DFT results

[r²SCAN] Mg5Ag2In2 (space group Cmce): states at the Fermi level per eV per atom of its element (Ag 4d) = 0.026, states at the Fermi level per eV per atom of its element (In 5s) = 0.085, states at the Fermi level per eV per atom of its element (In 5p) = 0.66
[r2SCAN+rVV10] KOsP (space group P4/nmm): states at the Fermi level per eV per atom of its element (Os 5d) = 0.62, states at the Fermi level per eV per atom of its element (P 3p) = 0.17
[r²SCAN] Rh3Zn2Si (space group Cmmm): states at the Fermi level per eV per atom of its element (Rh 4d) = 0.33, states at the Fermi level per eV per atom of its element (Zn 3d) = 0.009, states at the Fermi level per eV per atom of its element (Si 3p) = 0.11
[r²SCAN] YAuZn (space group Pnma): states at the Fermi level per eV per atom of its element (Y 4d) = 0.92, states at the Fermi level per eV per atom of its element (Au 5d) = 0.057, states at the Fermi level per eV per atom of its element (Zn 3d) = 0.007
[r²SCAN] YSc (space group Pmma): states at the Fermi level per eV per atom of its element (Y 4d) = 0.72, states at the Fermi level per eV per atom of its element (Sc 3d) = 0.75
[r²SCAN] NdCuAl3 (space group I4mm): states at the Fermi level per eV per atom of its element (Nd 5d) = 0.50, states at the Fermi level per eV per atom of its element (Cu 3d) = 0.058, states at the Fermi level per eV per atom of its element (Al 3p) = 0.17
[r²SCAN] LiThPt2Ga2 (space group P-3m1): states at the Fermi level per eV per atom of its element (Th 6d) = 0.79, states at the Fermi level per eV per atom of its element (Th 5f) = 0.22, states at the Fermi level per eV per atom of its element (Pt 5d) = 0.24, states at the Fermi level per eV per atom of its element (Ga 4s) = 0.041, states at the Fermi level per eV per atom of its element (Ga 4p) = 0.58
[r²SCAN] Ba2AgZn2 (space group Amm2): states at the Fermi level per eV per atom of its element (Ba 5d) = 0.88, states at the Fermi level per eV per atom of its element (Ag 4d) = 0.027, states at the Fermi level per eV per atom of its element (Zn 3d) = 0.004
[r²SCAN] ZrNi (space group Pnma): states at the Fermi level per eV per atom of its element (Zr 4d) = 0.73, states at the Fermi level per eV per atom of its element (Ni 3d) = 0.23
[r²SCAN] CrMnGaC (space group P63mc): states at the Fermi level per eV per atom of its element (Cr 3d) = 0.64, states at the Fermi level per eV per atom of its element (Mn 3d) = 0.17, states at the Fermi level per eV per atom of its element (Ga 4s) = 0.031, states at the Fermi level per eV per atom of its element (Ga 4p) = 0.085, states at the Fermi level per eV per atom of its element (C 2p) = 0.088
[r²SCAN] CaLaPt (space group Amm2): states at the Fermi level per eV per atom of its element (Ca 3d) = 0.51, states at the Fermi level per eV per atom of its element (La 5d) = 0.97, states at the Fermi level per eV per atom of its element (La 4f) = 0.12, states at the Fermi level per eV per atom of its element (Pt 5d) = 0.10
[r2SCAN+rVV10] La4SnSiTe2 (space group P2/m): states at the Fermi level per eV per atom of its element (Te 5p) = 0.041